Simulation summary

Compound & Space group & System & Functional & Remark & Result \\
\hline
4H-carborundum & - & Mg(Si)-V(Si) associate, on two quasi-cubic Si lattice sites, total spin moment 1 μB in the -1 charge state and 2 μB in the -2 charge state, a metastable rather than ground state in the -2 charge state & DFT-r2SCAN & the same atoms are lower as another defect; may be a broken-symmetry spin state; the spin is unsure; the pair isn't bound at some charges; such values missed their lab check & lattice relaxation energy in charge state -1, starting from the relaxed structure of charge state -2 0.33 eV; lattice relaxation energy in charge state -2, starting from the relaxed structure of charge state -1 0.57 eV \\
α-quartz silicon(IV) oxide & P3221, #154 & B(i) defect, N↑ − N↓ equivalent to 1 μB at q = 0 and 0 μB at q = -1, higher-lying local minimum at q = -1 & DFT-r2SCAN & one charge is never the lowest (negative U); a lower electronic state was found; such values missed their lab check & lattice relaxation energy in charge state 0, starting from the relaxed structure of charge state -1 2.36 eV; lattice relaxation energy in charge state -1, starting from the relaxed structure of charge state 0 2.13 eV \\
elemental silicon-I & - & N(i)-O(i) associate, overall spin moment 0 μB when the defect charge is +1, 1 μB when it is 0 & DFT-r2SCAN & one charge is never the lowest (negative U); such values missed their lab check & lattice relaxation energy in charge state +1, starting from the relaxed structure of charge state 0 0.70 eV \\
monoclinic HfO2 & P21/c & Sn on Hf's site next to interstitial H, net spin 0 μB at charge -1 and 1 μB at charge -2, in a metastable form at charge -2 & HISS & one charge is never the lowest (negative U); the pair isn't bound at some charges; such values missed their lab check & lattice relaxation energy in charge state -1, starting from the relaxed structure of charge state -2 1.54 eV; Huang–Rhys factor on the q = -1 potential energy surface, starting from the q = -2 structure 29; ħω_eff, charge state q = -1, along the -1/-2 configuration coordinate 49 meV; ħω_eff, charge state q = -2, along the -1/-2 configuration coordinate 40 meV \\
wurtzite aluminium nitride & - & As(N) defect, overall spin moment 1 μB when the defect charge is +3, 2 μB when it is +2 & DD-r2SCAN & the spin is unsure; such values missed their lab check & lattice relaxation energy in charge state +3, starting from the relaxed structure of charge state +2 1.12 eV; lattice relaxation energy in charge state +2, starting from the relaxed structure of charge state +3 2.78 eV \\
α-Al2O3 & R-3c & interstitial W, net spin 1 μB at charge +5 and 0 μB at charge +4 & DD-r2SCAN & one charge is never the lowest (negative U); the same atoms are lower as another defect; it has rearranged away from the named sites; a lower electronic state was found; an unsure charge correction; such values missed their lab check & lattice relaxation energy in charge state +5, starting from the relaxed structure of charge state +4 2.07 eV; lattice relaxation energy in charge state +4, starting from the relaxed structure of charge state +5 1.69 eV \\
rock-salt magnesium monoxide & - & C(O) defect, N↑ − N↓ equivalent to 1 μB at q = +3 and 2 μB at q = +2, higher-lying local minimum at q = +3 & DFT-HSE06 & it has rearranged away from the named sites; one charge is never the lowest (negative U); such values missed their lab check & lattice relaxation energy in charge state +3, starting from the relaxed structure of charge state +2 1.80 eV; lattice relaxation energy in charge state +2, starting from the relaxed structure of charge state +3 2.48 eV \\
beta-trisilicon tetranitride & P63/m, #176 & Tc(Si) defect, overall spin moment 2 μB when the defect charge is +1, 1 μB when it is 0 & DFT-r2SCAN & such values missed their lab check & lattice relaxation energy in charge state +1, starting from the relaxed structure of charge state 0 0.56 eV; Huang–Rhys factor on the q = +1 potential energy surface, starting from the q = 0 structure 9.2; ħω_eff, charge state q = +1, along the +1/0 configuration coordinate 46 meV; lattice relaxation energy in charge state 0, starting from the relaxed structure of charge state +1 0.56 eV; Huang–Rhys factor on the q = 0 potential energy surface, starting from the q = +1 structure 9.2; ħω_eff, charge state q = 0, along the +1/0 configuration coordinate 47 meV \\
wurtzite GaN & P63mc & F on N's site next to Ge on Ga's site, net spin 1 μB at charge +2 and 0 μB at charge +1 & DD-r2SCAN & one charge is never the lowest (negative U); the pair isn't bound at some charges; such values missed their lab check & lattice relaxation energy in charge state +2, starting from the relaxed structure of charge state +1 1.01 eV; Huang–Rhys factor on the q = +2 potential energy surface, starting from the q = +1 structure 29; ħω_eff, charge state q = +2, along the +2/+1 configuration coordinate 32 meV; lattice relaxation energy in charge state +1, starting from the relaxed structure of charge state +2 1.04 eV; Huang–Rhys factor on the q = +1 potential energy surface, starting from the q = +2 structure 29; ħω_eff, charge state q = +1, along the +2/+1 configuration coordinate 33 meV \\
hexagonal germanium oxide & - & H(i) defect, overall spin moment 0 μB when the defect charge is +1, 1 μB when it is 0 & DD-r2SCAN & one charge is never the lowest (negative U); such values missed their lab check & lattice relaxation energy in charge state +1, starting from the relaxed structure of charge state 0 2.69 eV; Huang–Rhys factor on the q = +1 potential energy surface, starting from the q = 0 structure 100; ħω_eff, charge state q = +1, along the +1/0 configuration coordinate 25 meV; ħω_eff, charge state q = 0, along the +1/0 configuration coordinate 23 meV; PL FWHM (0 K, hole capture, initial charge 0) 0.60 eV \\
ordered Hf0.5Zr0.5O2 & Pc, #7 & W(Hf)-H(i) associate, N↑ − N↓ equivalent to 2 μB at q = -1 and 1 μB at q = -2, higher-lying local minimum at q = -2 & DFT-r2SCAN & from an extrapolated curve; such values missed their lab check & lattice relaxation energy in charge state -2, starting from the relaxed structure of charge state -1 1.02 eV; Huang–Rhys factor on the q = -2 potential energy surface, starting from the q = -1 structure 42 \\
zinc-blende cadmium(II) telluride & - & Pb(Cd) defect, overall spin moment 1 μB when the defect charge is +1, 0 μB when it is 0 & DFT-HSE06 & such values missed their lab check & lattice relaxation energy in charge state +1, starting from the relaxed structure of charge state 0 0.20 eV; Huang–Rhys factor on the q = +1 potential energy surface, starting from the q = 0 structure 16; ħω_eff, charge state q = +1, along the +1/0 configuration coordinate 12 meV; lattice relaxation energy in charge state 0, starting from the relaxed structure of charge state +1 0.22 eV; Huang–Rhys factor on the q = 0 potential energy surface, starting from the q = +1 structure 17; ħω_eff, charge state q = 0, along the +1/0 configuration coordinate 12 meV \\
cubic gallium monoarsenide & - & F(As) defect, overall spin moment 0 μB when the defect charge is +2, 1 μB when it is +1 & DFT-r2SCAN & one charge is never the lowest (negative U); such values missed their lab check & lattice relaxation energy in charge state +2, starting from the relaxed structure of charge state +1 0.49 eV; Huang–Rhys factor on the q = +2 potential energy surface, starting from the q = +1 structure 37; ħω_eff, charge state q = +2, along the +2/+1 configuration coordinate 13 meV; lattice relaxation energy in charge state +1, starting from the relaxed structure of charge state +2 0.33 eV; Huang–Rhys factor on the q = +1 potential energy surface, starting from the q = +2 structure 26; ħω_eff, charge state q = +1, along the +2/+1 configuration coordinate 12 meV \\
monoclinic InGaZnO4 (indium gallium zinc oxide) & P2/m, #10 & Li(Zn)-Li(Zn) associate, ordered cation arrangement, net magnetization 1 μB (q = +1), 0 μB (q = 0) & DD-r2SCAN & from an extrapolated curve; such values missed their lab check & lattice relaxation energy in charge state +1, starting from the relaxed structure of charge state 0 1.36 eV; Huang–Rhys factor on the q = +1 potential energy surface, starting from the q = 0 structure 49 \\
diamond-cubic germanium & - & B(Ge)-N(Ge) associate, overall spin moment 2 μB when the defect charge is -2, 1 μB when it is -3 & HISS & one charge is never the lowest (negative U); the spin is unsure; it has rearranged away from the named sites; the pair isn't bound at some charges; such values missed their lab check & lattice relaxation energy in charge state -2, starting from the relaxed structure of charge state -3 0.22 eV; Huang–Rhys factor on the q = -2 potential energy surface, starting from the q = -3 structure 12; ħω_eff, charge state q = -2, along the -2/-3 configuration coordinate 18 meV; lattice relaxation energy in charge state -3, starting from the relaxed structure of charge state -2 0.14 eV; Huang–Rhys factor on the q = -3 potential energy surface, starting from the q = -2 structure 9.5; ħω_eff, charge state q = -3, along the -2/-3 configuration coordinate 14 meV \\
rutile titanium(IV) oxide & P42/mnm, #136 & Fe(Ti) defect, overall spin moment 3 μB when the defect charge is +1, 4 μB when it is 0 & HISS & one charge is never the lowest (negative U); the spin is unsure; depends on the cell's size; from an extrapolated curve; such values missed their lab check & lattice relaxation energy in charge state +1, starting from the relaxed structure of charge state 0 1.10 eV; Huang–Rhys factor on the q = +1 potential energy surface, starting from the q = 0 structure 26 \\
m-zirconium oxide & - & vanadium substituting for zirconium, overall spin moment 1 μB when the defect charge is +2, 0 μB when it is +1 & DFT-r2SCAN & the same atoms are lower as another defect; one charge would lose its carrier to a band; from an extrapolated curve; such values missed their lab check & lattice relaxation energy in charge state +2, starting from the relaxed structure of charge state +1 0.86 eV; Huang–Rhys factor on the q = +2 potential energy surface, starting from the q = +1 structure 23 \\
β-Ga2O3 & C2/m & P on O's site, on the O site with 3 Ga neighbours at a mean 1.91 Å, net spin 0 μB at charge +3 and 1 μB at charge +2, in a metastable form at charge +3 & HISS & it has rearranged away from the named sites; one charge is never the lowest (negative U); from an extrapolated curve; such values missed their lab check & lattice relaxation energy in charge state +2, starting from the relaxed structure of charge state +3 2.28 eV \\
B4 zinc monoxide & - & Re(Zn) defect, overall spin moment 1 μB when the defect charge is +4, 2 μB when it is +3 & DFT-HSE06 & an unsure charge correction; such values missed their lab check & lattice relaxation energy in charge state +4, starting from the relaxed structure of charge state +3 0.94 eV; Huang–Rhys factor on the q = +4 potential energy surface, starting from the q = +3 structure 31; ħω_eff, charge state q = +4, along the +4/+3 configuration coordinate 26 meV; lattice relaxation energy in charge state +3, starting from the relaxed structure of charge state +4 1.04 eV; Huang–Rhys factor on the q = +3 potential energy surface, starting from the q = +4 structure 33; ħω_eff, charge state q = +3, along the +4/+3 configuration coordinate 28 meV \\
rutile SnO2 & P42/mnm & N on O's site, net spin 1 μB at charge 0 and 0 μB at charge -1 & DFT-HSE06 & such values missed their lab check & lattice relaxation energy in charge state 0, starting from the relaxed structure of charge state -1 1.03 eV; Huang–Rhys factor on the q = 0 potential energy surface, starting from the q = -1 structure 27; ħω_eff, charge state q = 0, along the 0/-1 configuration coordinate 32 meV; lattice relaxation energy in charge state -1, starting from the relaxed structure of charge state 0 1.03 eV; Huang–Rhys factor on the q = -1 potential energy surface, starting from the q = 0 structure 25; ħω_eff, charge state q = -1, along the 0/-1 configuration coordinate 34 meV \\
hexagonal lanthanum(III) oxide & - & O(i) defect, overall spin moment 1 μB when the defect charge is +1, 0 μB when it is 0 & DFT-HSE06 & one charge is never the lowest (negative U); from an extrapolated curve; such values missed their lab check & lattice relaxation energy in charge state +1, starting from the relaxed structure of charge state 0 1.12 eV; Huang–Rhys factor on the q = +1 potential energy surface, starting from the q = 0 structure 42 \\
wurtzite beryllium monoxide & P63mc, #186 & B(Be) defect, N↑ − N↓ equivalent to 0 μB at q = -3 and 1 μB at q = -4, higher-lying local minimum at q = -4 & DFT-r2SCAN & the same atoms are lower as another defect; an unsure charge correction; such values missed their lab check & lattice relaxation energy in charge state -3, starting from the relaxed structure of charge state -4 2.19 eV; lattice relaxation energy in charge state -4, starting from the relaxed structure of charge state -3 1.80 eV \\
orthorhombic Si2N2O (disilicon dinitride oxide) & Cmc21, #36 & P(Si) defect, overall spin moment 0 μB when the defect charge is +1, 1 μB when it is 0 & HISS & one charge is never the lowest (negative U); from an extrapolated curve; such values missed their lab check & lattice relaxation energy in charge state 0, starting from the relaxed structure of charge state +1 2.54 eV; Huang–Rhys factor on the q = 0 potential energy surface, starting from the q = +1 structure 46 \\
zinc-blende ZnSe & - & V(Zn) defect, overall spin moment 1 μB when the defect charge is +1, 0 μB when it is 0 & DFT-HSE06 & the same atoms are lower as another defect; from an extrapolated curve; such values missed their lab check & lattice relaxation energy in charge state +1, starting from the relaxed structure of charge state 0 0.21 eV; Huang–Rhys factor on the q = +1 potential energy surface, starting from the q = 0 structure 17 \\